First-principles data

## AgCr2Te4 (Fd-3m)
r2SCAN meta-GGA results
net spin moment: 0.80 μB per atom